Simulation summary

Cs₂Se (Pnma) by hybrid DFT (HSE06) -> theoretical least direct gap 2.76 eV
Ruddlesden-Popper Sr3Mo2O7 (I4/mmm) by r²SCAN+DMFT at 600 K, paramagnetic -> paramagnet's largest lasting local moment along one axis by DMFT 0.76 μB, paramagnet's gap by DMFT 0.0 eV